Within r2SCAN+rVV10 on rescaled r2SCAN geometries, F trapped at a vacancy of Ta in Ta2C in P-3m1 (remark: not checked against measurements) is found to have a log10 of the vacancy concentration per host atom required to trap 50% of the F at 100 °C of -40.1, a log10 of the vacancy concentration per host atom required to trap 50% of the F at 400 °C of -22.5 and a log10 of the vacancy concentration per host atom required to trap 50% of the F at 800 °C of -14.4.

Within RPBE on rescaled r2SCAN geometries, F trapped at a vacancy of N in Ta4N5 in I4/m (the lowest of the inequivalent N sites) (remark: not checked against measurements; includes the vacancy's move to another kind of site) is found to have a log10 of the vacancy concentration per host atom required to trap 50% of the F at 100 °C of -43.1, a log10 of the vacancy concentration per host atom required to trap 50% of the F at 400 °C of -23.8 and a log10 of the vacancy concentration per host atom required to trap 50% of the F at 800 °C of -14.9.